Calculated properties

Formula & Space group & Functional & Result \\
\hline
tetragonal Co8 Fe1 & I4/mmm & r²SCAN & 3d-projected electron count per Fe site in the occupied bands 6.7; occupied Fe 3d band center relative to the Fermi level -3.07 eV; 3d-projected electron count per Co site in the occupied bands 7.8; occupied Co 3d band center relative to the Fermi level -2.89 eV \\
tetragonal As1 Ca1 O2 Pa1 & I4mm & r²SCAN & 6d-projected electron count per Pa site in the occupied bands 2.0; mean energy of the filled protactinium 6d states measured from the valence band edge -4.91 eV; 5f-projected electron count per Pa site in the occupied bands 1.6; mean energy of the filled protactinium 5f states measured from the valence band edge -2.93 eV; 4s-projected electron count per As site in the occupied bands 1.6; mean energy of the filled arsenic 4s states measured from the valence band edge -9.91 eV \\